DFT results

- Si diffusion along the coherent interface of Rh(111) with Ru(0001), matched at 1:1 surface cells, rotated by 0°, Ru strained by -0.6% and -0.6%: PBEsol (remark: the same calculation in r2SCAN missed its lab check; an idealized interface) migration barrier of the pair of substitutional Si and a vacancy on Rh sites (along [-101]) 1.19 eV, migration barrier of the pair of substitutional Si and a vacancy on Rh sites (along [1-21]) 1.19 eV